First-principles data

r²SCAN+rVV10 gives RuO4 on hydroxylated bixbyite In2O3(111) with 3.4 bridging OH per nm² (coverage 0.56 per nm², intact) (remark: not checked against measurements) an adsorption energy (negative if bound) of -1.10 eV.
vdW-DF2 gives WCl5 adsorbed on θ-TaN(0001) terminated by a complete layer of NH at the sites of the next N (coverage 1.12 per nm², intact) (remark: not checked against measurements; an idealized termination) an adsorption energy (negative if bound) of -1.23 eV.
RPBE-D3//r²SCAN+rVV10 gives GaMe3 adsorbed on zinc-blende ZnS(110), with one H2S for each top Zn, a third of them split into SH and H (coverage 0.82 per nm², intact) (remark: not checked against measurements) an adsorption energy (negative if bound) of -0.64 eV.
ωB97M-V//r²SCAN+rVV10 gives N,N-dimethyltrimethylsilylamine on a bare InAs(110) slab (coverage 0.64 per nm², intact) (remark: the same calculation in r2SCAN+rVV10 missed its lab check) an adsorption energy (negative if bound) of -1.26 eV.
r²SCAN+rVV10//rev-vdW-DF2 gives O2(ad) on an Ir(211) slab preloaded with 1.6 acac ligands per nm² (1.82 nm² cell, acac: acetylacetonate) (remark: the same calculation in rev-vdW-DF2 missed its lab check on clean surfaces; an adsorbed state may be short-lived; only a state on top of the layer, and a chemisorbed one may have been missed; the layer has a lower arrangement that the search missed; the search may have missed a lower arrangement of the layer) an adsorption energy E_ads (negative = bound) of -0.08 eV.
optB88-vdW//rev-vdW-DF2 gives NO on O-precovered Ru(0001) (9.8 O/nm²) (1.02 nm² cell) (remark: the same calculation in rev-vdW-DF2 missed its lab check on clean surfaces) an adsorption energy E_ads (negative = bound) of -2.34 eV and an adsorption energy penalty vs. the clean surface (positive = weaker binding) of 0.46 eV.
r²SCAN+rVV10//rev-vdW-DF2 gives (CH3)3CNH2 on O-precovered Mo(110) (10.7 O/nm²) (1.12 nm² cell) (remark: the same calculation in rev-vdW-DF2 missed its lab check on clean surfaces; the layer has a lower arrangement that the search missed) an adsorption energy E_ads (negative = bound) of -1.54 eV.
r²SCAN+rVV10 gives N2H4 on GaN(0001) terminated by a 3:1 mix of NH2 and NH3 on the top Ga atoms (coverage 0.95 per nm², intact) (remark: not checked against measurements; the slab has an unscreened polarization field) an adsorption energy (negative if bound) of -0.42 eV.
rev-vdW-DF2//r²SCAN+rVV10 gives iPrOH adsorbed on bare wurtzite ZnO(10-10) (coverage 0.75 per nm², intact) an adsorption energy (negative if bound) of -1.44 eV.
rev-vdW-DF2 predicts that SiH4 adsorbed on Si-terminated MnP-structured RhSi(011) (b < a < c) precovered with 10.1 F nm⁻² (1.58 nm² cell) (remark: this method missed its lab check on clean surfaces; the surface itself rearranges; the layer rearranges into a lower form than its reference; an adsorbed state may be short-lived; it may split as it lands; may include a further rebuilding of the surface) has an adsorption energy E_ads (negative = bound) of -0.55 eV.
r²SCAN+rVV10//rev-vdW-DF2 gives TaBr5 adsorbed on Si-terminated TaSi2(10-12) precovered with 11.8 Si per nm² (1.53 nm² cell) (remark: the same calculation in rev-vdW-DF2 missed its lab check on clean surfaces) an adsorption energy E_ads (negative = bound) of -1.66 eV.
RPBE-D3//r²SCAN+rVV10 gives TaCl5 adsorbed at the bare (001) face of monoclinic HfO2 (coverage 0.95 per nm², intact) (remark: not checked against measurements; the surface is metastable, as it has a lower form; at best metastable, as a reacted form is lower in r2SCAN+rVV10) an adsorption energy (negative if bound) of -2.37 eV.
rev-vdW-DF2 predicts that ScCp2Cl adsorbed on Al/Sc-terminated Al3Sc(111) precovered with 2.5 (Cp) per nm² (2.03 nm² cell) (remark: this method missed its lab check on clean surfaces; an adsorbed state may be short-lived) has an adsorption energy E_ads (negative = bound) of -0.99 eV and an adsorption energy penalty vs. the clean surface (positive = weaker binding) of 0.41 eV.
rev-vdW-DF2 predicts that I(ads) on Mo3Si(110) (Si termination, N(CH3)2 precoverage 3.7 nm⁻²) (1.35 nm² cell) (remark: this method missed its lab check on clean surfaces; the search may have missed a lower arrangement of the layer) has an adsorption energy E_ads (negative = bound) of -2.51 eV and an adsorption energy penalty vs. the clean surface (positive = weaker binding) of 0.05 eV.
RPBE-D3//r²SCAN+rVV10 gives Zr(NEtMe)4 adsorbed on bare GaAs(110) (coverage 0.55 per nm², intact) (remark: the same calculation in r2SCAN+rVV10 missed its lab check) an adsorption energy (negative if bound) of -1.47 eV.
rev-vdW-DF2 gives SiH3CH3 adsorbed on Co/Si-terminated CoSi(100) precovered with 1.9 (Cp) per nm² (1.56 nm² cell) (remark: this method missed its lab check on clean surfaces; it may split as it lands) an adsorption energy E_ads (negative = bound) of -1.22 eV.